Q: What does HSE06 give for GaAl4N3As2 (space group R3m)?
A: The density of states within about 0.2 eV of the Fermi energy is 0.120 states/eV per atom.

Q: What does MS0 give for ZnNiGaAl (space group P4mm)?
A: The density of states within about 0.2 eV of the Fermi energy is 0.288 states/eV per atom and the mean carrier speed at the Fermi energy is 7.761 10⁵ m/s.

Q: What does HSE06 give for AuAg3 (space group I4/mmm) (-2% biaxial strain in the (001) plane)?
A: The density of states within about 0.2 eV of the Fermi energy is 0.222 states/eV per atom, the mean carrier speed at the Fermi energy is 15.11 10⁵ m/s, the energy relative to the unstrained structure is 4.197 meV per atom and the average in-plane stress (tensile positive) is -2.229 GPa.

Q: What does rSCAN give for Mg2PtPd (space group I4/mmm)?
A: The density of states within about 0.2 eV of the Fermi energy is 0.237 states/eV per atom and the mean carrier speed at the Fermi energy is 10.16 10⁵ m/s.

Q: What does r2SCAN+SOC give for TiIrRhGa (space group I-4m2)?
A: The density of states within about 0.2 eV of the Fermi energy is 0.261 states/eV per atom and the mean carrier speed at the Fermi energy is 6.779 10⁵ m/s.

Task: estimate the PBEsol result for VRu₂Si (space group Fm-3m) (at 10 GPa) (remark: not the ground state).
Answer: density of states within about 0.2 eV of the Fermi energy 0.822 states/eV per atom, mean carrier speed at the Fermi energy 2.127 10⁵ m/s, spin polarization near EF 62.03 % and maximum site-projected spin moment 0.679 μ_B

Task: estimate the r²SCAN result for TaTiSi₄ (space group C2/m) (on the lattice of ZrTiSi4).
Answer: density of states within about 0.2 eV of the Fermi energy 0.385 states/eV per atom, direction-averaged Drude plasma frequency 5.808 eV and orientationally averaged ρλ figure of merit 10.95 10⁻¹⁶ Ω m²

Task: estimate the LDA result for SrCa₂Cd (space group P4mm).
Answer: density of states within about 0.2 eV of the Fermi energy 0.948 states/eV per atom